Simulation summary

At the r2SCAN meta-GGA level, a Sn–vacancy defect pair (SnGa–VGa) in monoclinic Ga2O3 (charge -2, on the Ga site with 4 O at 1.84 to 1.87 Å, atom: Sn with 6 O at 2.01 to 2.06 Å, part of the defect) shows a net Bader charge on Sn in the ground state of 2.53 e.